Computed values

- rhombohedral BaPdZn2 in R-3m, No. 166: r2SCAN meta-GGA lightness (L*) 81, CIE 1976 a* coordinate -3, CIE 1976 b* coordinate 13, CIE 1976 a,b chroma 14
- LaRhPdSbAs in P4/nmm: r2SCAN meta-GGA lightness (L*) 70, CIE 1976 a* coordinate -2, CIE 1976 b* coordinate 3, CIE 1976 a,b chroma 4
- tetragonal Pd3Sb in I4/mmm, No. 139: r2SCAN meta-GGA lightness (L*) 84, CIE 1976 a* coordinate -1, CIE 1976 b* coordinate 4, CIE 1976 a,b chroma 4
- orthorhombic MgNi2Si in Pnma, No. 62: r2SCAN meta-GGA lightness (L*) 77, CIE 1976 a* coordinate 2, CIE 1976 b* coordinate 6, CIE 1976 a,b chroma 7
- monoclinic Mg8Zn2Ga in C2/m, No. 12: r2SCAN meta-GGA lightness (L*) 92, CIE 1976 a* coordinate -1, CIE 1976 b* coordinate -1, CIE 1976 a,b chroma 1
- hexagonal Sc4C2BiSb in P-6m2, No. 187: r2SCAN meta-GGA lightness (L*) 76, CIE 1976 a* coordinate -1, CIE 1976 b* coordinate 3, CIE 1976 a,b chroma 3
- cubic YZr7 in Fm-3m, No. 225: r2SCAN meta-GGA lightness (L*) 79, CIE 1976 a* coordinate 2, CIE 1976 b* coordinate 2, CIE 1976 a,b chroma 3
- trigonal Hf6ON2 in P-31m, No. 162: r2SCAN meta-GGA lightness (L*) 72, CIE 1976 a* coordinate -2, CIE 1976 b* coordinate 4, CIE 1976 a,b chroma 5
- Hf4ZnIn2 in Cmmm: r2SCAN meta-GGA lightness (L*) 79, CIE 1976 a* coordinate -1, CIE 1976 b* coordinate -2, CIE 1976 a,b chroma 2
- Hf2Ti3C4 in C2/m: r2SCAN meta-GGA lightness (L*) 72, CIE 1976 a* coordinate 2, CIE 1976 b* coordinate -1, CIE 1976 a,b chroma 2
- orthorhombic ZrNiGa2 in Cmcm, No. 63: r2SCAN meta-GGA lightness (L*) 76, CIE 1976 a* coordinate -1, CIE 1976 b* coordinate 3, CIE 1976 a,b chroma 3
- monoclinic La2CuZn2 in C2/m, No. 12: r2SCAN meta-GGA lightness (L*) 84, CIE 1976 a* coordinate -2, CIE 1976 b* coordinate 3, CIE 1976 a,b chroma 4
- La2BiN in P4/nmm: r2SCAN+rVV10 lightness (L*) 68, CIE 1976 a* coordinate -1, CIE 1976 b* coordinate -1, CIE 1976 a,b chroma 1
- hexagonal ZnGaAl2 in P63/mmc, No. 194: r2SCAN meta-GGA lightness (L*) 96, CIE 1976 a* coordinate 0.00, CIE 1976 b* coordinate 0.00, CIE 1976 a,b chroma 0.00
- trigonal Au7In3 in P-3c1, No. 165: r2SCAN meta-GGA lightness (L*) 88, CIE 1976 a* coordinate -1, CIE 1976 b* coordinate 1, CIE 1976 a,b chroma 1
- CaRh4Sb2 in P42/mnm: r2SCAN meta-GGA lightness (L*) 82, CIE 1976 a* coordinate 1, CIE 1976 b* coordinate 6, CIE 1976 a,b chroma 6
- trigonal Y2Pd4AlSn in P-3m1, No. 164: r2SCAN meta-GGA lightness (L*) 70, CIE 1976 a* coordinate 23, CIE 1976 b* coordinate 11, CIE 1976 a,b chroma 26
- tetragonal ordered Mg0.75Zn0.25Ga3 in P4/mmm, No. 123: r2SCAN meta-GGA lightness (L*) 96, CIE 1976 a* coordinate 0.00, CIE 1976 b* coordinate 0.00, CIE 1976 a,b chroma 0.00
- hexagonal Ta3ZnC2 in P63/mmc, No. 194: r2SCAN meta-GGA lightness (L*) 80, CIE 1976 a* coordinate -2, CIE 1976 b* coordinate 7, CIE 1976 a,b chroma 7
- cubic Ni2Zn11 in I-43m, No. 217: r2SCAN meta-GGA lightness (L*) 85, CIE 1976 a* coordinate 1, CIE 1976 b* coordinate 2, CIE 1976 a,b chroma 3
- orthorhombic Sr3Zn2Ge3 in Cmcm, No. 63: r2SCAN meta-GGA lightness (L*) 76, CIE 1976 a* coordinate 3, CIE 1976 b* coordinate -6, CIE 1976 a,b chroma 6
- tetragonal CrNi2Zn in P4/mmm, No. 123: r2SCAN meta-GGA lightness (L*) 85, CIE 1976 a* coordinate 3, CIE 1976 b* coordinate 3, CIE 1976 a,b chroma 4
- Hf4ZrPd in P4/mmm: r2SCAN meta-GGA lightness (L*) 79, CIE 1976 a* coordinate 2, CIE 1976 b* coordinate 4, CIE 1976 a,b chroma 5
- LaLuNi2Al4 in Amm2: r2SCAN meta-GGA lightness (L*) 79, CIE 1976 a* coordinate -1, CIE 1976 b* coordinate 4, CIE 1976 a,b chroma 4
- monoclinic Bi5Se5S2 in C2/m, No. 12: r2SCAN+rVV10 lightness (L*) 76, CIE 1976 a* coordinate -2, CIE 1976 b* coordinate -6, CIE 1976 a,b chroma 6
- orthorhombic Ba3Au4Sb4 in Immm, No. 71: r2SCAN+rVV10 lightness (L*) 70, CIE 1976 a* coordinate 0.00, CIE 1976 b* coordinate 2, CIE 1976 a,b chroma 2
- tetragonal ScZr2Pd9 in P4/mmm, No. 123: r2SCAN meta-GGA lightness (L*) 84, CIE 1976 a* coordinate -2, CIE 1976 b* coordinate -3, CIE 1976 a,b chroma 3
- cubic HfIr2Zn in Fm-3m, No. 225: r2SCAN meta-GGA lightness (L*) 79, CIE 1976 a* coordinate 4, CIE 1976 b* coordinate 20, CIE 1976 a,b chroma 21
- tetragonal BaCa2MgRh in P4/mmm, No. 123: r2SCAN meta-GGA lightness (L*) 75, CIE 1976 a* coordinate 0.00, CIE 1976 b* coordinate 2, CIE 1976 a,b chroma 2
- Y2AlGe2 in Immm: r2SCAN meta-GGA lightness (L*) 76, CIE 1976 a* coordinate 1, CIE 1976 b* coordinate 1, CIE 1976 a,b chroma 1
- tetragonal CaNi4GeP2 in P4/mmm, No. 123: r2SCAN meta-GGA lightness (L*) 74, CIE 1976 a* coordinate -2, CIE 1976 b* coordinate 8, CIE 1976 a,b chroma 8
- Y2MgZn3 in P-3m1: r2SCAN meta-GGA lightness (L*) 78, CIE 1976 a* coordinate 1, CIE 1976 b* coordinate -1, CIE 1976 a,b chroma 1